Calculated properties

formula; symmetry; method; result
SrAl3CmO7; Cmm2; DFT (r2SCAN); "mean Bader basin volume (Sr) 16.9 Å³; mean Bader basin volume (Al) 3.5 Å³; mean Bader basin volume (Cm) 17.7 Å³; mean Bader basin volume (O) 16.3 Å³"
ordered La3BiTe1.5Se0.5; No. 12; r2SCAN+rVV10; bulk modulus 59 GPa